a (0001)-oriented hexagonal Ti₃Pb surface [P6₃/mmc, no. 194] (9.5 Å thick film) was studied in DFT-LDA, where its mean density of states in a window of roughly ±0.2 eV centred on E_F equals 1.555 states/eV per atom.
cubic CsO₄Cl [F-43m, no. 216] was studied in PW91, where its theoretical largest eigenvalue gap in the neighborhood of the Fermi level equals 5.385 eV and its theoretical occupied-unoccupied gap equals 5.385 eV.